Simulation summary

r2SCAN ΔSCF gives a Ga atom (neighbours O at 1.86, 1.88, 1.91, 1.96 and 2.04 Å; nearest metal In at 2.99 Å; 1.99 Å from the defect) at an O vacancy (charge +2; the missing O was bonded to 2 In and 1 Ga; nearest metals Ga at 2.0 Å, In at 2.0 Å, In at 2.5 Å, In at 3.4 Å and In at 3.4 Å) in amorphous In-Ga oxide (In:Ga = 2:1) (remark: not checked against measurements; a learned potential made the glass; without the cell's charged background, about 0.2 eV higher per unit of positive charge) a Ga 2p XPS binding energy shift vs. the mean over Ga atoms in the defect-free film of -0.02 eV. r2SCAN ΔSCF predicts that a metal with a share of the trapped electrons at an O vacancy holding one H (charge -1; with two electrons trapped on metals) in amorphous 1:1:2 indium-gallium-zinc oxide (remark: not checked against measurements; a learned potential made the glass; without the cell's charged background, about 0.2 eV higher per unit of positive charge; some sites may ionize in a larger cell; some sites include a lasting rearrangement of the glass; most sites are probably less stable than at charge +1) has a mean Ga 2p core-level binding-energy shift over 12 Ga sites (relative to the Ga mean in the defect-free film) of -0.61 eV, a minimum Ga 2p core-level binding-energy shift over 12 Ga sites (relative to the Ga mean in the defect-free film) of -1.03 eV, a Ga 2p core-level binding energy shift relative to the Ga average in the defect-free film (maximum over 12 sites where the atom is Ga) of -0.15 eV, a mean In 3d core-level binding-energy shift over 23 In sites (relative to the In mean in the defect-free film) of -0.37 eV, a minimum In 3d core-level binding-energy shift over 23 In sites (relative to the In mean in the defect-free film) of -0.81 eV and an In 3d core-level binding energy shift relative to the In average in the defect-free film (maximum over 23 sites where the atom is In) of 0.09 eV. HSE06 ΔSCF on r2SCAN geometries predicts that a Ga atom (with a share of the trapped electrons; neighbours O at 1.87, 1.89 and 1.90 Å; nearest metal Zn at 2.63 Å; 1.89 Å from the defect) at an O vacancy holding one H (charge -1; as H on metal; the missing O was bonded to 1 Ga and 3 Zn; nearest metals Zn at 1.6 Å, Zn at 1.8 Å, Ga at 1.9 Å, Zn at 2.0 Å and In at 3.4 Å) in amorphous InGaZnO4 (remark: not checked against measurements; a learned potential made the glass; metals trap two of the electrons, and in HSE06 such forms are almost never as stable as charge +1; without the cell's charged background, about 0.2 eV higher per unit of positive charge) has a Ga 2p XPS binding energy shift vs. the mean over Ga atoms in the defect-free film of -0.49 eV. HSE06 ΔSCF on r2SCAN geometries gives a Ga atom (with a share of the trapped electrons; neighbours O at 1.84, 1.88 and 1.88 Å; nearest metal In at 2.51 Å; 3.6 Å from the defect) at interstitial H (charge -1; as a hydroxyl; nearest metals Zn at 2.3 Å, Zn at 2.4 Å, In at 2.6 Å, Ga at 2.6 Å and Ga at 2.7 Å) in amorphous 2:3:1 indium-gallium-zinc oxide (remark: not checked against measurements; a learned potential made the glass; metals trap two of the electrons, and in HSE06 such forms are almost never as stable as charge +1; includes a lasting rearrangement of the glass; without the cell's charged background, about 0.2 eV higher per unit of positive charge) a Ga 2p XPS binding energy shift vs. the mean over Ga atoms in the defect-free film of -0.75 eV. r2SCAN ΔSCF predicts that a Ga atom (neighbours O at 1.82, 1.86, 1.87 and 1.91 Å; nearest metal In at 3.00 Å) in amorphous 5:1:6 indium-gallium-zinc oxide (melt-quench model no. 7, without defects) (remark: not checked against measurements; a learned potential made the glass) has a Ga 2p XPS binding energy shift vs. the mean over Ga atoms in the defect-free film of 0.20 eV. r2SCAN ΔSCF on HSE06 geometries predicts that a Ga atom (bonded to 4 N at 1.89 to 2.33 Å and 1 H at 1.94 Å; bonded to the added H; 4.3 Å into the Al0.25Ga0.75N from the interface at the N face (000-1) of GaN) at interstitial H (charge +1; 2.3 Å into the Al0.25Ga0.75N from the interface at the N face (000-1) of GaN) in a stack of pseudomorphic Al0.25Ga0.75N on GaN(0001) (remark: atoms' shifts narrowly missed their lab check; one small model of the interface; the alloy is an ordered stand-in) has a XPS binding-energy shift of Ga 2p from the same atom's defect-free value of 1.08 eV. r2SCAN ΔSCF predicts that a Ga atom (neighbours O at 1.82, 1.83, 1.83 and 1.94 Å; nearest metal In at 3.06 Å; 3.17 Å from the defect) at interstitial H (charge +1; as a hydroxyl; nearest metals Ga at 2.5 Å, In at 2.5 Å, Ga at 2.7 Å, In at 2.7 Å and Ga at 3.0 Å) in amorphous In-Ga oxide (In:Ga = 3:1) (remark: not checked against measurements; a learned potential made the glass; includes a lasting rearrangement of the glass; without the cell's charged background, about 0.2 eV higher per unit of positive charge) has a Ga 2p XPS binding energy shift vs. the mean over Ga atoms in the defect-free film of 0.09 eV. r2SCAN ΔSCF predicts that a Ga atom (neighbours O at 1.84, 1.85 and 1.87 Å; H at 1.58 Å; nearest metal Ga at 2.90 Å; 1.58 Å from the defect) at an O vacancy with one H 3.0 Å away (charge -1; as H on metal; the missing O was bonded to 3 Ga; the metals nearest to the vacant site are Ga at 1.4 Å, Ga at 1.7 Å, Ga at 2.2 Å, Ga at 3.5 Å and Ga at 3.5 Å) in amorphous indium-gallium oxide (1:5 In:Ga) (remark: not checked against measurements; a learned potential made the glass; metals trap two of the electrons, and in HSE06 such forms are almost never as stable as charge +1; includes a lasting rearrangement of the glass; without the cell's charged background, about 0.2 eV higher per unit of positive charge) has a Ga 2p XPS binding energy shift vs. the mean over Ga atoms in the defect-free film of -0.12 eV. PBEsol ΔSCF on r2SCAN geometries predicts that Re on Ga's site in beta-Ga2O3 (space group C2/m) (charge +4, on the Ga site with 4 O at 1.84 to 1.87 Å, atom: Ga with 6 O at 1.90 to 2.33 Å, 3.7 Å from the defect) (remark: such values missed their lab check, which had only other elements) has a Ga 2p core-level shift relative to the same site in the perfect crystal of 1.40 eV and a ΔE_B(Ga 2p) relative to the perfect-crystal Ga site average of 1.34 eV. LAK ΔSCF on r2SCAN geometries gives a Ga atom (with a share of the trapped electrons; neighbours O at 1.91, 2.09, 2.18 and 2.27 Å; nearest metal Zn at 2.58 Å; 1.52 Å from the defect) at an O vacancy with one H 2.4 Å away (charge -1; as H on metal; the missing O was bonded to 2 Ga and 1 Zn; the metals nearest to the vacant site are Ga at 1.5 Å, Zn at 1.7 Å, Ga at 2.1 Å, Ga at 2.6 Å and Ga at 2.9 Å) in amorphous Ga-Zn oxide (Ga:Zn = 5:1) (remark: not checked against measurements; a learned potential made the glass; metals trap two of the electrons; without the cell's charged background, about 0.2 eV higher per unit of positive charge) a Ga 2p XPS binding energy shift vs. the mean over Ga atoms in the defect-free film of -0.42 eV. HSE06 ΔSCF gives a Ga atom (bonded to 1 H at 1.88 Å and 4 N at 1.97 to 2.02 Å; bonded to the added H; 3.9 Å into the Al0.25Ga0.75N from the interface at the N face (000-1) of Al0.25Ga0.75N) at interstitial H (charge -1; 4.5 Å into the Al0.25Ga0.75N from the interface at the N face (000-1) of Al0.25Ga0.75N) in a stack of SiO2 on the polar faces of Al0.25Ga0.75N (remark: atoms' shifts narrowly missed their lab check; one small model of the interface) a Ga 2p XPS peak shift towards higher binding energy from the mean peak position inside defect-free Al0.25Ga0.75N of -0.58 eV. r2SCAN ΔSCF predicts that a Ga atom (neighbours O at 1.83, 1.84 and 1.89 Å; H at 1.55 Å; nearest metal Ga at 2.88 Å; 1.55 Å from the defect) at interstitial H (charge -1; as H on metal; nearest metals Ga at 1.5 Å, Ga at 2.5 Å, Ga at 2.8 Å, Ga at 3.0 Å and Ga at 3.1 Å) in amorphous gallium-zinc oxide (2:1 Ga:Zn) (remark: not checked against measurements; a learned potential made the glass; usually not the lowest form at this charge; without the cell's charged background, about 0.2 eV higher per unit of positive charge) has a Ga 2p XPS binding energy shift vs. the mean over Ga atoms in the defect-free film of -0.50 eV. r2SCAN ΔSCF predicts that B on Ga's site next to a vacancy of As in zinc-blende GaAs (space group F-43m) (charge +3, atom: Ga with 3 As at 2.39 Å, 3.0 Å from the defect) (remark: such values missed their lab check, which had only other elements; one k-point can split like atoms by about 0.3 eV; less sure, as charge may have moved towards the hole) has a Ga 2p BE shift vs. pristine crystal of 1.15 eV and a core-hole screening component of the gallium 2p XPS chemical shift vs. the defect-free crystal of -0.04 eV. HSE06 ΔSCF on r2SCAN geometries predicts that a Ga atom (with a share of the trapped electrons; neighbours O at 1.84, 1.92 and 1.93 Å; nearest metal In at 2.60 Å; 3.58 Å from the defect) at interstitial H (charge -1; as a hydroxyl; nearest metals Ga at 2.4 Å, Ga at 2.5 Å, Ga at 2.6 Å, Ga at 2.6 Å and In at 2.8 Å) in amorphous In-Ga oxide (In:Ga = 1:2) (remark: not checked against measurements; a learned potential made the glass; metals trap two of the electrons, and in HSE06 such forms are almost never as stable as charge +1; includes a lasting rearrangement of the glass; without the cell's charged background, about 0.2 eV higher per unit of positive charge) has a Ga 2p XPS binding energy shift vs. the mean over Ga atoms in the defect-free film of -0.64 eV.